formula, symmetry, system, method, remark, highest zone-center phonon [cm-1], observed
Ba₃SrAg₄Se₆, #8, (100) in-plane biaxial strain of -0.5%, PBEsol, without LO-TO splitting, 176, -
rhombohedral Se, #148, under 2 GPa pressure, LDA, without LO-TO splitting, 188, "Se (trigonal, P3121) at ambient pressure: highest zone-centre phonon = 237 cm⁻¹ (A1 Raman)"
Mn2FeGa, F-43m, -2% biaxial strain in the (001) plane, PET-OMat-S (machine-learned potential), without LO-TO splitting, 274, -
Ag2CdSiSSe3, Cm, +1% biaxial strain in the (001) plane, r²SCAN, without LO-TO splitting, 468, -
BaPt2Zn2, I4/mmm, at 3 GPa, r²SCAN, without LO-TO splitting, 179, -
Rb2NaRhF6, Fm-3m, -, PET-OMAD-S (machine-learned potential), without LO-TO splitting, 537, -
ScPt2Ga, P63/mmc, -, r²SCAN, without LO-TO splitting, 216, -
Zn₄SeSPo₂, #82, uniaxial strain ε = +3% along [110], HSE06, without LO-TO splitting, 271, -
CaSeS, Cmcm, -, LDA, without LO-TO splitting, 319, -
HgZnSe₂, #122, -, PBEsol, without LO-TO splitting, 218, -
MgMo₂O₄, #227, under 9 GPa pressure, PET-OMAD-S (machine-learned potential), without LO-TO splitting, 787, -
YTaSb, #129, -, PBEsol, without LO-TO splitting, 203, -
KLi₂LaP₂, #164, -, LDA, without LO-TO splitting, 413, -
Ba2BiNbO6, C2/m, -, r²SCAN+D3(BJ)-ATM, without LO-TO splitting, 757, -
MnIn, Pm-3m, -, SevenNet-0 (machine-learned potential), not the ground state; without LO-TO splitting, 145, -
TaNbCuAl₃, #160, uniaxial strain ε = +2% along [11̄00], vdW-DF3-opt2, without LO-TO splitting, 526, -
GeS₂, #43, -, r²SCAN, without LO-TO splitting, 433, -
Sr₂SeTe, #160, -, r²SCAN, without LO-TO splitting, 164, -
La₂PdSi₃, #25, (001) in-plane biaxial strain of +3%, r²SCAN, without LO-TO splitting, 394, -
CdCu, #123, -, r²SCAN, without LO-TO splitting, 165, -
Ti₂Se, #194, using the Hf₂Se cell parameters, CHGNet 0.3.0 (machine-learned potential), without LO-TO splitting, 176, -
Ba2LaTaO6, R-3, -, vdW-DF2, without LO-TO splitting, 728, -
CdZn₃S₃Te, #156, uniaxial strain ε = +0.75% along [11̄00], PBEsol, without LO-TO splitting, 330, -
CsGeTeS₂, #1, -, r²SCAN, without LO-TO splitting, 481, -
Sc₆SiGeC₂, #225, -, r²SCAN, without LO-TO splitting, 584, -
SnSe, #156, using the GeSe cell parameters, LDA, doubtful: it relaxed to a cell whose proportions differ from the given one's by over 8%; without LO-TO splitting, 130, -
CdZn₂STe₂, #119, uniaxial strain ε = +3% along [001], MACE-MPA-0 (machine-learned potential), without LO-TO splitting, 237, -
HfTiMoCu, #99, -, PBEsol, without LO-TO splitting, 277, -
Ba₃In₂As₄, #12, -, r²SCAN, without LO-TO splitting, 201, -
In₂P₃N₅, #119, under 2 GPa pressure, r²SCAN, without LO-TO splitting, 523, -
ZnNbF₆, #149, -, LDA, "doubtful: a missing or small moment may come from starting with too little spin, or none; without LO-TO splitting", 622, -
ScInS₃, #11, uniaxial strain ε = +1.5% along [010], LDA, without LO-TO splitting, 386, -